First-principles data

potassium lead uranium sulfide (K3Pb2US6) (C2/m)
functional: r²SCAN+rVV10 shifted to the HSE06 gap
long-wavelength refractive index: 2.41
electronic part of the relative permittivity (ε_el): 5.79
refractive index at 589 nm: 2.59
Δn (long-wavelength limit): 0.239
Δn(589 nm): 0.334
direct-transition absorption onset at α = 1 × 10⁴ cm⁻¹: 2.64 eV

Ba3Ge2As4 (C2/c)
functional: r²SCAN+rVV10 shifted to the HSE06 gap
long-wavelength refractive index: 3.12
electronic part of the relative permittivity (ε_el): 9.75
refractive index at 589 nm: 3.85
Δn (long-wavelength limit): 0.173
Δn(589 nm): 0.584
direct-transition absorption onset at α = 1 × 10⁴ cm⁻¹: 1.47 eV

rubidium praseodymium actinium oxide (Rb4PrAc3O8) (R-3m)
functional: r²SCAN shifted to the HSE06 gap
long-wavelength refractive index: 1.85
electronic part of the relative permittivity (ε_el): 3.41
refractive index at 589 nm: 1.88
Δn (long-wavelength limit): 0.071
Δn(589 nm): 0.079
V-number: 34

cesium bismuth fluoride (CsBiF4) (Cmcm)
functional: r²SCAN shifted to the HSE06 gap with spin–orbit coupling
long-wavelength refractive index: 1.61
electronic part of the relative permittivity (ε_el): 2.59
refractive index at 589 nm: 1.65
Δn (long-wavelength limit): 0.028
Δn(589 nm): 0.044
V-number: 20

CaYAgTe3 (C2/m)
functional: r²SCAN+rVV10 shifted to the HSE06 gap
long-wavelength refractive index: 2.93
electronic part of the relative permittivity (ε_el): 8.57
refractive index at 589 nm: 3.46
Δn (long-wavelength limit): 0.111
Δn(589 nm): 0.242
direct-transition absorption onset at α = 1 × 10⁴ cm⁻¹: 1.72 eV

C17H11Br2NO2 (P-1)
functional: r²SCAN+rVV10 shifted to the HSE06 gap
long-wavelength refractive index: 1.94
electronic part of the relative permittivity (ε_el): 3.78
refractive index at 589 nm: 2.09
Δn (long-wavelength limit): 0.477
Δn(589 nm): 0.671
direct-transition absorption onset at α = 1 × 10⁴ cm⁻¹: 2.03 eV

barium strontium molybdenum oxide (Ba2SrMoO6) (Fm-3m)
functional: r²SCAN shifted to the HSE06 gap
long-wavelength refractive index: 2.11
electronic part of the relative permittivity (ε_el): 4.43
refractive index at 589 nm: 2.18
V-number: 19
direct-transition absorption onset at α = 1 × 10⁴ cm⁻¹: 3.85 eV
calculated blueshift of the absorption onset from the bandgap: 0.39 eV

C6H8ClNO3 (P21/c)
functional: r²SCAN+rVV10 shifted to the HSE06 gap
long-wavelength refractive index: 1.70
electronic part of the relative permittivity (ε_el): 2.90
refractive index at 589 nm: 1.74
Δn (long-wavelength limit): 0.162
Δn(589 nm): 0.183
V-number: 25

GeSi2As3 (C2/m)
functional: r²SCAN+rVV10 shifted to the HSE06 gap
long-wavelength refractive index: 3.28
electronic part of the relative permittivity (ε_el): 10.8
refractive index at 589 nm: 3.82
Δn (long-wavelength limit): 0.166
Δn(589 nm): 0.112
direct-transition absorption onset at α = 1 × 10⁴ cm⁻¹: 1.70 eV

Ba4Mg(CN2)4F2 (P21/c)
functional: r²SCAN shifted to the HSE06 gap
long-wavelength refractive index: 1.90
electronic part of the relative permittivity (ε_el): 3.60
refractive index at 589 nm: 1.94
Δn (long-wavelength limit): 0.112
Δn(589 nm): 0.124
V-number: 33

Li3CuH4 (Pmn21)
functional: r²SCAN shifted to the HSE06 gap
long-wavelength refractive index: 2.03
electronic part of the relative permittivity (ε_el): 4.12
refractive index at 589 nm: 2.13
Δn (long-wavelength limit): 0.049
Δn(589 nm): 0.060
V-number: 13

C4H5ClN2O4 (P21/c)
functional: r²SCAN+rVV10 shifted to the HSE06 gap
long-wavelength refractive index: 1.69
electronic part of the relative permittivity (ε_el): 2.86
refractive index at 589 nm: 1.72
Δn (long-wavelength limit): 0.232
Δn(589 nm): 0.251
V-number: 38

Tl3IBr2 (Immm)
functional: r²SCAN+rVV10 shifted to the HSE06 gap
long-wavelength refractive index: 2.28
electronic part of the relative permittivity (ε_el): 5.18
refractive index at 589 nm: 2.43
Δn (long-wavelength limit): 0.001
Δn(589 nm): 0.000
direct-transition absorption onset at α = 1 × 10⁴ cm⁻¹: 2.65 eV

strontium manganese oxide (SrMn2O4) (Pmmn)
functional: r²SCAN+U shifted to the HSE06 gap
long-wavelength refractive index: 1.97
electronic part of the relative permittivity (ε_el): 3.89
refractive index at 589 nm: 2.02
Δn (long-wavelength limit): 0.233
Δn(589 nm): 0.261
V-number: 26

Pa2TeO8 (C2/m)
functional: r²SCAN shifted to the HSE06 gap
long-wavelength refractive index: 2.16
electronic part of the relative permittivity (ε_el): 4.65
refractive index at 589 nm: 2.22
Δn (long-wavelength limit): 0.164
Δn(589 nm): 0.178
V-number: 25

SrAu2GeSe2S2 (C2)
functional: r²SCAN+rVV10 shifted to the HSE06 gap
long-wavelength refractive index: 2.64
electronic part of the relative permittivity (ε_el): 6.95
refractive index at 589 nm: 2.89
Δn (long-wavelength limit): 0.227
Δn(589 nm): 0.291
direct-transition absorption onset at α = 1 × 10⁴ cm⁻¹: 2.57 eV

AcCrO4Br (C2/m)
functional: r²SCAN shifted to the HSE06 gap
long-wavelength refractive index: 2.05
electronic part of the relative permittivity (ε_el): 4.19
refractive index at 589 nm: 2.18
Δn (long-wavelength limit): 0.156
Δn(589 nm): 0.184
direct-transition absorption onset at α = 1 × 10⁴ cm⁻¹: 2.81 eV

ZnSb4(NH3)6S7 (P-1)
functional: r²SCAN+rVV10 shifted to the HSE06 gap
long-wavelength refractive index: 2.37
electronic part of the relative permittivity (ε_el): 5.59
refractive index at 589 nm: 2.60
Δn (long-wavelength limit): 0.147
Δn(589 nm): 0.228
direct-transition absorption onset at α = 1 × 10⁴ cm⁻¹: 2.63 eV

RbNa2AsS4 (I-42m)
functional: r²SCAN+rVV10 shifted to the HSE06 gap
long-wavelength refractive index: 1.96
electronic part of the relative permittivity (ε_el): 3.85
refractive index at 589 nm: 2.03
Δn (long-wavelength limit): 0.028
Δn(589 nm): 0.031
V-number: 20

rubidium rhenium oxide (Rb2ReO4) (C2/m)
functional: r²SCAN shifted to the HSE06 gap
long-wavelength refractive index: 1.77
electronic part of the relative permittivity (ε_el): 3.12
refractive index at 589 nm: 1.83
Δn (long-wavelength limit): 0.087
Δn(589 nm): 0.091
direct-transition absorption onset at α = 1 × 10⁴ cm⁻¹: 2.46 eV

yttrium manganese fluoride (YMnF5) (C2/c)
functional: r²SCAN+U shifted to the HSE06 gap
long-wavelength refractive index: 1.45
electronic part of the relative permittivity (ε_el): 2.12
refractive index at 589 nm: 1.46
Δn (long-wavelength limit): 0.017
Δn(589 nm): 0.018
V-number: 80

Ra3SrTe4 (Cmmm)
functional: r²SCAN shifted to the HSE06 gap with spin–orbit coupling
long-wavelength refractive index: 2.30
electronic part of the relative permittivity (ε_el): 5.30
refractive index at 589 nm: 2.51
Δn (long-wavelength limit): 0.004
Δn(589 nm): 0.007
direct-transition absorption onset at α = 1 × 10⁴ cm⁻¹: 2.45 eV

KIF6 (R-3)
functional: r²SCAN shifted to the HSE06 gap with spin–orbit coupling
long-wavelength refractive index: 1.68
electronic part of the relative permittivity (ε_el): 2.83
refractive index at 589 nm: 1.72
Δn (long-wavelength limit): 0.025
Δn(589 nm): 0.019
V-number: 23

Li3PdSc3O8 (R-3m)
functional: r²SCAN shifted to the HSE06 gap
long-wavelength refractive index: 2.07
electronic part of the relative permittivity (ε_el): 4.30
refractive index at 589 nm: 2.14
Δn (long-wavelength limit): 0.177
Δn(589 nm): 0.199
V-number: 22